{"formula": "Mg2MnCuSi2", "sg": "P4/nmm, #129", "xc": "r2SCAN", "net magnetic moment μ [Bohr magnetons per atom]": 0.00}